Simulation summary

At the DFT-LDA level, the point defect Bi_W in 2H-WSe₂ [P6₃/mmc] (sublattice concentration 1/8) (remark: doubtful) shows a net spin moment of the cell of 0.000 μB and a largest spin moment on one atom of 0.000 μB.

At the DFT-LDA level, ordered Al₀.₅Ga₀.₅P₀.₅As₀.₅ [Pmc2₁] shows an energy of mixing from Al2PAs and Ga2PAs in the Pmc21 structure of 4.164 meV/atom.

According to DFT (PBE), Al2 C1 S1(112̄0) surface [R3̄m] (6.4 Å thick film) has a mean distance to the nearest neighbour of 2.088 Å, a distance between the film's outermost nuclei of 5.209 Å and a shortest distance between two atoms of 1.974 Å.

According to DFT-LDA, Hf2 Nb1 O8 Ti1 [C2/m] (remark: doubtful) has a density of states within about 0.4 eV of the Fermi level of 0.341 states/eV per atom.